DFT results

compound  space group  method  result
AlPdO₂  P6₃/mmc  MS2  electronic density of states near the Fermi level (within about 0.2 eV) 0.103 states/eV per atom
AgPdYMg  F4̄3m  r²SCAN  electronic density of states near the Fermi level (within about 0.2 eV) 0.621 states/eV per atom; average band velocity magnitude at E_F 6.241 10⁵ m/s; Hill-averaged shear modulus G_H 17.75 GPa; aggregate Young's modulus Y (VRH) 49.72 GPa; elastic stiffness c11 111.5 GPa; elastic stiffness c12 68.73 GPa